Calculated properties

Within transition-state theory on HSE06-D3(BJ)//r²SCAN+rVV10 with a ωB97M-V cluster correction, the etch step (*Ge)(*GeH)(*Si)Si(OH) + H2O(g) → (*Ge)(*GeH)Si(OH)2 + *SiH (H2O breaking the Si-Si back bond) on Si$_{0.5}$Ge$_{0.5}$(100) fully covered by OH–Si–Ge–H dimers, with the adsorbates on alternating sides of the row (initial coordination shell of Si: O at 1.66 Å, Si at 2.36 Å, two Ge at 2.40 and 2.47 Å, rupture of the 2.36 Å bond, supercell area 1.22 nm²) (remark: r2SCAN+rVV10 missed its lab check on barriers; one random arrangement of the alloy) is found to have a log10 of the rate of crossing the barrier in s⁻¹ (from the gas at 1 Torr, per free site, 25 °C) of -17.0, a log10 of the rate of crossing the barrier in s⁻¹ (from the gas at 1 Torr, per free site, 250 °C) of -9.1, a log10 of the rate of crossing the barrier in s⁻¹ (from the gas at 1 Torr, per free site, 600 °C) of -4.7, a log10 of the rate constant of crossing the barrier in s⁻¹ (from the adsorbed state, 25 °C) of -15.8, a log10 of the rate constant of crossing the barrier in s⁻¹ (from the adsorbed state, 250 °C) of -3.8 and a log10 of the rate constant of crossing the barrier in s⁻¹ (from the adsorbed state, 600 °C) of 2.6.
Within transition-state theory on RPBE//r²SCAN+rVV10, the etch step (*O)Si(CH3)3 + HF(g) → *OH + SiF(CH3)3(g) (HF breaking the last Si-O back bond) on α-cristobalite SiO2(101) with 4.9 single silanols per nm² (1.63 nm² cell) (remark: r2SCAN+rVV10 missed its lab check on barriers; a lower path may exist) is found to have a log10 of the rate of crossing the barrier in s⁻¹ (from the gas at 1 Torr, per free site, 25 °C) of -17.9, a log10 of the rate of crossing the barrier in s⁻¹ (from the gas at 1 Torr, per free site, 250 °C) of -9.3, a log10 of the rate of crossing the barrier in s⁻¹ (from the gas at 1 Torr, per free site, 600 °C) of -4.7, a log10 of the rate constant of crossing the barrier in s⁻¹ (from the adsorbed state, 25 °C) of -11.1 and a log10 of the rate constant of crossing the barrier in s⁻¹ (from the adsorbed state, 250 °C) of -0.7.
The etch step (*O)2(*SiH)SiH + HCl(g) → (*O)(*SiH)SiHCl + *OH (HCl breaking the Si-O back bond; O inserted in two of its back bonds) on silicon (100) surface in the 2×1 reconstruction with one hydrogen atom at each end of every dimer (simulation cell of 1.18 nm²) was studied in transition-state theory on rev-vdW-DF2//r²SCAN+rVV10 (remark: r2SCAN+rVV10 missed its lab check on barriers), where its log10 of the rate of crossing the barrier in s⁻¹ (from the gas at 1 Torr, per free site, 25 °C) equals -2.6, its log10 of the rate of crossing the barrier in s⁻¹ (from the gas at 1 Torr, per free site, 250 °C) equals -0.5, its log10 of the rate of crossing the barrier in s⁻¹ (from the gas at 1 Torr, per free site, 600 °C) equals 0.7, its log10 of the rate constant of crossing the barrier in s⁻¹ (from the adsorbed state, 25 °C) equals 2.5, its log10 of the rate constant of crossing the barrier in s⁻¹ (from the adsorbed state, 250 °C) equals 6.4 and its log10 of the rate constant of crossing the barrier in s⁻¹ (from the adsorbed state, 600 °C) equals 8.4.
Within transition-state theory on rev-vdW-DF2//r²SCAN+rVV10, the reaction SiH3CH3(g) → SiH2CH3* + H* (dissociative adsorption) at the two atoms of one dimer (bare Ge and bare Ge) on otherwise H-passivated Ge(001)-2×1 surface (A = 2.56 nm² per surface cell) (remark: r2SCAN+rVV10 missed its lab check on barriers) is found to have a log10 of the rate of crossing the barrier in s⁻¹ (from the gas at 1 Torr, per free site, 300 °C) of -1.3, a log10 of the rate of crossing the barrier in s⁻¹ (from the gas at 1 Torr, per free site, 400 °C) of -0.8, a log10 of the rate of crossing the barrier in s⁻¹ (from the gas at 1 Torr, per free site, 500 °C) of -0.4, a log10 of the rate constant of crossing the barrier in s⁻¹ (from the adsorbed state, 300 °C) of 6.0, a log10 of the rate constant of crossing the barrier in s⁻¹ (from the adsorbed state, 400 °C) of 7.0 and a log10 of the rate constant of crossing the barrier in s⁻¹ (from the adsorbed state, 500 °C) of 7.7.
Within transition-state theory on HSE06-D3(BJ)//r²SCAN+rVV10, the reaction H(g) + F* → HF(g) (abstraction by a radical) at a surface Si atom on otherwise H-terminated 4H-SiC(0001) (neighbouring Si capped by H, 0.98 nm² simulation cell) (remark: r2SCAN+rVV10 missed its lab check on barriers) is found to have a log10 of the rate of crossing the barrier in s⁻¹ (from the gas at 1 Torr, per free site, 1100 °C) of 0.4, a log10 of the rate of crossing the barrier in s⁻¹ (from the gas at 1 Torr, per free site, 1350 °C) of 1.2 and a log10 of the rate of crossing the barrier in s⁻¹ (from the gas at 1 Torr, per free site, 1600 °C) of 1.9.
Within transition-state theory on RPBE//r²SCAN+rVV10, the reaction N-H* + Si2Cl6 → N-Si(SiCl3)Cl2* + HCl (first ligand exchange; SiCl3 = trichlorosilyl) on β-Si$_3$N$_4$(0001) surface with 6.0 NH$_2$/nm² and 6.0 NH/nm² (A = 1.50 nm² per surface cell) (remark: r2SCAN+rVV10 missed its lab check on barriers) is found to have a log10 of the rate of crossing the barrier in s⁻¹ (from the gas at 1 Torr, per free site, 100 °C) of -20.8, a log10 of the rate of crossing the barrier in s⁻¹ (from the gas at 1 Torr, per free site, 200 °C) of -16.6, a log10 of the rate of crossing the barrier in s⁻¹ (from the gas at 1 Torr, per free site, 300 °C) of -13.8 and a log10 of the rate of crossing the barrier in s⁻¹ (from the gas at 1 Torr, per free site, 400 °C) of -11.9.